First-principles data

| Formula | Space group | Theory | Result |
|---|---|---|---|
| hexagonal LaHSe | P-6m2 | r2SCAN+rVV10 | net magnetization 0.0 μ_B/atom |
| NaScSi2O6 | C2/c | r²SCAN | net magnetization 0.0 μ_B/atom |
| orthorhombic Ba2HgAs2 | Cmce | r2SCAN+rVV10 | net magnetization 0.0 μ_B/atom |
| cubic CsAu2Tl | Fm-3m | r²SCAN | ΔHf 0.0 eV per atom |
| tetragonal KOsO4 | I41/a | r2SCAN+rVV10 | ρ_calc 4.97 g/cc; decomposition energy (negative if stable) -18 meV/atom; cohesive energy (E_coh) 4.90 eV per atom |
| cubic Ca2Sn | Fm-3m | r²SCAN | V/N 36 Å3/atom |
| tetragonal Mg2ZnN2 | I4/mmm | the RPA on the volume (on PBEsol's orbitals) | volume in the random-phase approximation 16.13 Å3/atom |
| Na3CuFeO4 | C2221 | r²SCAN | V/N 13 Å3/atom |
| tetragonal CaCd2ZnPo4 | I-42m | r2SCAN+rVV10 | ΔHf -0.5 eV per atom |
| monoclinic Li3ScCl6 | C2 | r2SCAN+rVV10 | V/N 20 Å3/atom |
| cubic MgMoO4 (magnesium molybdate) | F-43m | G0W0 from r2SCAN, before the exciton | calculated Eg (G0W0, no excitonic correction) 8.11 eV |
| kesterite CZSiS | - | r²SCAN | Debye-averaged speed of sound 3.43 km s⁻¹; highest acoustic velocity v_max over all propagation directions 6.24 km s⁻¹; slowest speed of sound in any crystal direction 2.44 km s⁻¹; characteristic acoustic impedance of the polycrystalline material 23.7 MRayl; κ_min (Cahill, 300 K) 0.87 W m⁻¹ K⁻¹ |
| monoclinic LiYMn2S4 | P2/m | r²SCAN | ρ_calc 3.68 g/cc; cohesive energy (E_coh) 4.56 eV per atom |
| trigonal Th4Si3Cl2 | P-3m1 | r2SCAN+rVV10 | ΔHf -1.2 eV per atom |
| CrB-type ThRh | - | r²SCAN | net magnetization 0.0 μ_B/atom |
| MgCo4Sn | F-43m | GGA-PBEsol | largest atom-resolved magnetic moment 1.36 μB; magnetisation μ0M 0.78 T; magnitude of the spin polarisation P at the Fermi energy 74 %; E(lowest non-FM order) − E(FM) 30 meV per magnetic atom |
| trigonal Li2Pd3O7 | P3 | an optimally tuned hybrid (PBE-based) | tuned short-range exact-exchange admixture 18.4 %; spread of the WF selected for tuning 0.83 Å² |
| triclinic (C6H8O2)(Cl2) | P-1 | r2SCAN+D4 | net magnetization 0.0 μ_B/atom |
| orthorhombic EuTcB4 | Cmmm | r²SCAN | modulus of elasticity in shear 183 GPa; elastic modulus 420 GPa |
| tetragonal Li2ClF | P4/mmm | r²SCAN | ρ_calc 2.21 g/cc; cohesive energy (E_coh) 3.76 eV per atom |
| rhombohedral BiMnSe2Br | R-3m | r2SCAN+rVV10 | ΔHf -0.8 eV per atom |
| orthorhombic Al(OH)3 (ATH) | P212121 | r²SCAN | net magnetization 0.0 μ_B/atom |
| orthorhombic CuGe2N3 | Imm2 | r²SCAN | ρ_calc 6.24 g/cc; cohesive energy (E_coh) 4.35 eV per atom; DOS at EF 0.012 per eV per atom |
| orthorhombic Li7SbTe2 | Cmcm | r2SCAN+rVV10 | V/N 21 Å3/atom |